[DFT-LDA] BaSrAg2BiSb (Imm2, no. 44): density of states within about 0.4 eV of the Fermi level = 0.102 states/eV per atom
[HSE06 hybrid DFT] Y5ScPt3Pd3 (Imm2, no. 44): density of states within about 0.4 eV of the Fermi level = 0.489 states/eV per atom
[r2SCAN meta-GGA] MnCo5Tl6 (Cmmm, no. 65) (remark: doubtful: it relaxed to a cell whose proportions differ from the given one's by over 8%): density of states within about 0.4 eV of the Fermi level = 0.601 states/eV per atom, spin polarisation near the Fermi level = -42.22 %, largest spin moment on one atom = 4.146 μB
[HSE06 hybrid DFT] Nb5Si3 (I4/mcm): density of states within about 0.4 eV of the Fermi level = 0.332 states/eV per atom
[DFT (PBEsol)] RuW3Ni2Ag2Al8 (Fmmm, no. 69): density of states within about 0.4 eV of the Fermi level = 0.444 states/eV per atom, shear modulus (Hill average) = 69.33 GPa, Young's modulus (Hill average) = 182.5 GPa, Poisson's ratio (Hill average) = 0.317, longitudinal speed of sound in a polycrystal = 5.426 km/s, transverse speed of sound in a polycrystal = 2.811 km/s
[vdW-DF2] WAlO4 (P2_1/c, no. 14): density of states within about 0.4 eV of the Fermi level = 0.481 states/eV per atom
[HSE06+D3(BJ)] ZrW2MoSe3S5 (Pm, no. 6), ε_[100] = -0.5%, uniaxial (remark: doubtful: the average over energy may be far from the value at the Fermi level itself, and can even change the other way): density of states within about 0.4 eV of the Fermi level = 0.156 states/eV per atom
[DFT (PBEsol)] Cd4Ag4Bi3Sb (I4mm, no. 107), constrained to the Mg4Ag4Bi3Sb lattice: density of states within about 0.4 eV of the Fermi level = 0.334 states/eV per atom, shear modulus (Hill average) = 8.89 GPa, Young's modulus (Hill average) = 25.60 GPa, elastic constant C11 = 80.13 GPa, elastic constant C12 = 58.81 GPa, elastic constant C13 = 68.90 GPa
[r2SCAN meta-GGA] PdPtBi2O8 (P2/m, no. 10), biaxial ε∥ = -1%, (100) plane (remark: doubtful: the cells may differ in a second way, such as a distortion that only some of them made, so their differences needn't come from the stated change): density of states within about 0.4 eV of the Fermi level = 0.319 states/eV per atom
[HSE06 hybrid DFT] CuRh5Al9 (R3), at 9 GPa: density of states within about 0.4 eV of the Fermi level = 0.327 states/eV per atom
[r2SCAN meta-GGA] Mn5Co6Cd (Cmmm, no. 65): density of states within about 0.4 eV of the Fermi level = 0.871 states/eV per atom, spin polarisation near the Fermi level = 19.90 %, largest spin moment on one atom = 3.296 μB
[HSE06 hybrid DFT] Ga8C4S2TeSe (Imm2, no. 44), constrained to the Sc8C4S2TeSe lattice: density of states within about 0.4 eV of the Fermi level = 0.131 states/eV per atom
[r2SCAN meta-GGA] Ba5Ga5Cd (P-6m2, no. 187): density of states within about 0.4 eV of the Fermi level = 0.588 states/eV per atom
[DFT (PBEsol)] TiWAl10 (P312), +1.5% biaxial strain in the (0001) plane, other dimensions held: density of states within about 0.4 eV of the Fermi level = 0.507 states/eV per atom, spin polarisation near the Fermi level = -4.41 %, energy relative to the unstrained cell = 5.684 meV/atom, mean in-plane stress, positive in tension = 3.721 GPa
[WC] Sn2Ge2Pb3 (R3m, no. 160): density of states within about 0.4 eV of the Fermi level = 0.221 states/eV per atom
[HSEsol] CoRuCu10 (Cm, no. 8), Cm ordering: density of states within about 0.4 eV of the Fermi level = 0.327 states/eV per atom, spin polarisation near the Fermi level = -14.97 %, largest spin moment on one atom = 2.271 μB